With BLYP, we obtain for neutral boron in an interstitial position in MgPt5Ag2 (No. 12) (32-atom cell) a DOS within ~0.4 eV of E_F of 0.615 states/eV per atom.
With r2SCAN meta-GGA, we obtain for a (100) slab of GaP (gallium phosphide) (No. 136) (13.3 Å film) a specific surface energy of 0.59 J m-2. As measured, GaP (F-43m) has a surface energy of 2.6 J/m² (single crystal, (100) face, indentation bend fracture).
Calculations on platinum on the vanadium site in B-vanadium pentoxide (25% Pt) with r2SCAN+D3(BJ)-ATM yield a net μ_spin per cell of 1 μB and a maximum atom-resolved spin moment of 0.356 μB.
With SG4, we obtain for a (001) slab of UB2C (No. 51) (4.1 Å film) (remark: doubtful: it includes the strain energy of another functional's geometry) a specific surface energy of 3.44 J m-2.
With r2SCAN+rVV10, we obtain for a neutral vacancy on the aluminum sublattice (site 1 of 4) in Rh2Ni5Al7 (No. 10) (28-atom cell, from the pure elements) (remark: doubtful: it includes the strain energy of another functional's geometry) a ΔE_f of 2.87 eV.
Calculations on Ta substituting for Mg in MgO2 (Pa-3) (1 in 8) with DFT-LDA yield a net μ_spin per cell of 3 μB and a maximum atom-resolved spin moment of 0.441 μB.
Calculations on the (11-20) surface of In5NP3As (R3m) (4.1 Å film) with TM yield a conduction band minimum below the vacuum level of 3.69 eV.
With DFT-LDA, we obtain for the (110) surface of CaSc4Pd5 (P4/mmm) (7.0 Å film) (remark: doubtful: it includes the strain energy of another functional's geometry) a specific surface energy of 1.43 J m-2.